{"formula": "CoRuAl2", "sg": "P4/mmm", "xc": "r2SCAN", "volume-specific absorption cross-section σ_abs/V of a small sphere in H₂O (400–700 nm) [μm²/μm³]": 21, "volume-specific absorption cross-section σ_abs/V of a small sphere in H₂O (700–1350 nm) [μm²/μm³]": 7.2}
{"formula": "ScRuRhSi2", "sg": "I-4m2", "xc": "r2SCAN", "volume-specific absorption cross-section σ_abs/V of a small sphere in H₂O (400–700 nm) [μm²/μm³]": 17, "volume-specific absorption cross-section σ_abs/V of a small sphere in H₂O (700–1350 nm) [μm²/μm³]": 6.5}
{"formula": "LuNiSi2", "sg": "Cmcm", "xc": "r2SCAN", "volume-specific absorption cross-section σ_abs/V of a small sphere in H₂O (400–700 nm) [μm²/μm³]": 14, "volume-specific absorption cross-section σ_abs/V of a small sphere in H₂O (700–1350 nm) [μm²/μm³]": 7.9}
{"formula": "Sc3IrGa3Sn2", "sg": "P-62m", "xc": "r2SCAN", "volume-specific absorption cross-section σ_abs/V of a small sphere in H₂O (400–700 nm) [μm²/μm³]": 9.0, "volume-specific absorption cross-section σ_abs/V of a small sphere in H₂O (700–1350 nm) [μm²/μm³]": 3.1}
{"formula": "A15 Nb3Au", "xc": "r2SCAN", "volume-specific absorption cross-section σ_abs/V of a small sphere in H₂O (400–700 nm) [μm²/μm³]": 10, "volume-specific absorption cross-section σ_abs/V of a small sphere in H₂O (700–1350 nm) [μm²/μm³]": 3.2}
{"formula": "ScTiPdPt", "sg": "F-43m", "xc": "r2SCAN", "volume-specific absorption cross-section σ_abs/V of a small sphere in H₂O (400–700 nm) [μm²/μm³]": 24, "volume-specific absorption cross-section σ_abs/V of a small sphere in H₂O (700–1350 nm) [μm²/μm³]": 5.6}
{"formula": "SrIrSi", "sg": "Cmce", "xc": "r2SCAN", "volume-specific absorption cross-section σ_abs/V of a small sphere in H₂O (400–700 nm) [μm²/μm³]": 22, "volume-specific absorption cross-section σ_abs/V of a small sphere in H₂O (700–1350 nm) [μm²/μm³]": 6.4}
{"formula": "MnFe3", "sg": "P-6m2", "xc": "r2SCAN", "volume-specific absorption cross-section σ_abs/V of a small sphere in H₂O (400–700 nm) [μm²/μm³]": 15, "volume-specific absorption cross-section σ_abs/V of a small sphere in H₂O (700–1350 nm) [μm²/μm³]": 6.5}
{"formula": "Sc3PtGa2Al3", "sg": "P-62m", "xc": "r2SCAN", "volume-specific absorption cross-section σ_abs/V of a small sphere in H₂O (400–700 nm) [μm²/μm³]": 13, "volume-specific absorption cross-section σ_abs/V of a small sphere in H₂O (700–1350 nm) [μm²/μm³]": 4.5}
{"formula": "Cr2Al", "sg": "I4/mmm", "xc": "r2SCAN", "volume-specific absorption cross-section σ_abs/V of a small sphere in H₂O (400–700 nm) [μm²/μm³]": 9.5, "volume-specific absorption cross-section σ_abs/V of a small sphere in H₂O (700–1350 nm) [μm²/μm³]": 2.9}
{"formula": "Zn2In", "sg": "Fd-3m", "xc": "r2SCAN", "volume-specific absorption cross-section σ_abs/V of a small sphere in H₂O (400–700 nm) [μm²/μm³]": 1.8, "volume-specific absorption cross-section σ_abs/V of a small sphere in H₂O (700–1350 nm) [μm²/μm³]": 0.40}
{"formula": "VMnSi4", "sg": "C2/m", "xc": "r2SCAN", "volume-specific absorption cross-section σ_abs/V of a small sphere in H₂O (400–700 nm) [μm²/μm³]": 5.4, "volume-specific absorption cross-section σ_abs/V of a small sphere in H₂O (700–1350 nm) [μm²/μm³]": 3.5}